Calculated properties

TaVC in P3m1, (11-20) surface, 4.5 Å film by PBEsol -> mean distance to the nearest neighbour 2.012 Å, distance between the film's outermost nuclei 3.004 Å, shortest distance between two atoms 1.951 Å
fcc copper, (110) surface plane, 3.8 Å film by PBEsol -> mean distance to the nearest neighbour 2.431 Å, distance between the film's outermost nuclei 2.398 Å, shortest distance between two atoms 2.398 Å
TlAgSe in Pnma, orthorhombic, (010) surface plane, 11.5 Å film by r2SCAN -> mean distance to the nearest neighbour 2.770 Å, distance between the film's outermost nuclei 9.805 Å, shortest distance between two atoms 2.493 Å
carbon (C) in R-3m, rhombohedral, two-dimensional crystal, 3 layers by rVV10 -> mean distance to the nearest neighbour 1.426 Å
TaZrHfSe6 in P312, trigonal, two-dimensional crystal, 1 layer by PBE+D3(BJ) -> mean distance to the nearest neighbour 2.628 Å, height between the outermost atoms 3.250 Å, lattice constant a 6.294 Å
ZrHf2Se3Te3 in Cm, monoclinic, two-dimensional crystal, 2 layers by PBE+D3(BJ) -> mean distance to the nearest neighbour 2.734 Å, height between the outermost atoms 10.13 Å, mean spacing of the layers 6.435 Å
Bi2In2Ni3 in C2/m, monoclinic, (001) surface plane, 10.5 Å film by PBE -> mean distance to the nearest neighbour 2.615 Å, distance between the film's outermost nuclei 8.219 Å, shortest distance between two atoms 2.590 Å
Zr3C2 in R-3c, rhombohedral, (0001) surface plane, 5.4 Å film by r2SCAN -> mean distance to the nearest neighbour 2.030 Å, distance between the film's outermost nuclei 2.615 Å, shortest distance between two atoms 1.485 Å